Simulation summary

hydroxylated (-111) surface of monoclinic ZrO2 with 4.5 bridging OH groups per nm², surface O atom (bonded to 2 Zr, and to Si of the adsorbate; 0.1 Å below the adsorbate-free surface's top heavy atom) beside the adsorbed product of the step O-H* + SiH(NMe2)3 → O-SiH(NMe2)2* + HNMe2, coverage = 0.75/nm2; r2SCAN+rVV10 (remark: the product may have lower forms); shortest bond length O-Zr: 2.16 Å; longest bond length O-Zr: 2.68 Å; bond length O-Si (to the adsorbate): 1.60 Å